Calculated properties

PET-MAD-S 1.6 (machine-learned potential) run on Ba2AlSbO6 (space group Fm-3m), Cd substituting for Al, 1 in 4 finished: substitutional energy = 6.0 eV
HSE06 run on InSiTe3 (space group P-31m), Rh substituting for In, 1 in 6 (remark: doubtful: it includes the strain energy of another functional's geometry) finished: substitutional energy = -0.5 eV
r²SCAN run on A15 AuNb3, W_Nb defect, 1/24 substitution finished: substitutional energy = 0.7 eV
mBEEF run on Ni-Au-In-Sn compound Ni6AuIn3Sn2 (space group #25), Ga_Sn defect (site 1 of 2), 1/4 substitution (remark: doubtful: it includes the strain energy of another functional's geometry) finished: substitutional energy = -0.1 eV
SevenNet-l3i5 (machine-learned potential) run on Mg-La-Sn compound MgLaSn2 (space group #121), Y_La defect (12-fold site), 1/8 substitution finished: substitutional energy = 0.3 eV
MACE-MPA-0 (machine-learned potential) run on Hg8STe7 (space group #42), Ag_Hg defect (site 2 of 4), 1/16 substitution finished: substitutional energy = 0.1 eV
PET-OMAD-S (machine-learned potential) run on NiAs-type SnPt, Lu_Pt defect, 1/16 substitution finished: substitutional energy = 1.0 eV
PBEsol run on Co-Ag-Cu compound CoAgCu5 (space group #1), Fe_Cu defect (next to 1 Ag, 1 Co and 10 Cu), 1/20 substitution (remark: doubtful: the cells may be in different spin or electronic states, so their differences needn't come from the stated change) finished: substitutional energy = 0.4 eV
PBEsol run on La-Ru-Fe compound La2Ru3Fe (space group #166), Ca_La defect, 1/8 substitution finished: substitutional energy = 0.7 eV
r²SCAN run on Nb3S4 (space group P63/m), V substituting for Nb, 1 in 12 finished: substitutional energy = 0.5 eV
PET-OMAD-S (machine-learned potential) run on Ca3PtZn8 (space group R-3m), Cu substituting for Zn (6-fold site), 1 in 32 finished: substitutional energy = 0.1 eV
HSE06 run on SrRhZnIn (space group R3m), Pt substituting for Rh, 1 in 8 finished: substitutional energy = -0.8 eV